First-principles data

Task: estimate the PET-OMat-S (machine-learned potential) result for Ca2AuP [No. 225].
Answer: average volume per atom 23.1 A^3/atom

Task: estimate the DD-r2SCANH result for Ba2SnI6 [No. 12].
Answer: calculated band gap 3.58 eV

Q: What does optPBE-vdW give for SrPb2SnTe4 [No. 10]?
A: The average volume per atom is 36.1 A^3/atom.

Q: What does PBEsol give for 1T-PdSe2 [P-3m1] (at 15 GPa)?
A: The mean density of states in a window of roughly ±0.2 eV centred on EF is 0.406 states/eV per atom and the mean Fermi velocity ⟨vF⟩ is 6.484 10⁵ m/s.